First-principles data

Formula	Space group	Functional	E_form [eV/atom]
ruthenium phosphide (Ru2P)	Pnma	DFT-r2SCAN	-0.44